| compound | space group | theory | result |
|---|---|---|---|
| tetragonal LaBiOS2 | - | PBE | E_f -1.76 eV per atom |
| TaCoNi | No. 74 | PBE | V/N 12.8 A^3/atom |
| FeGe2SbO8 | No. 6 | r²SCAN+U | V/N 10.3 A^3/atom |
| Li4Sn | Fm-3m | r2SCAN | magnetic moment 0.00 Bohr magnetons per atom |